Compound  Space group  System  Functional  Result  observed
InGaO3  Cm  +3.6% biaxial strain in the (001) plane  PBE  calculated min. direct gap 0.987 eV  unstrained InGaO3 (β-Ga2O3 type, C2/m): band gap 3.3 eV (approximate)
MgSiO3  C2/m  biaxially strained by +3% in the (001) plane  PBE  hole conductivity effective mass (directional harmonic mean) 2.901 m_0  -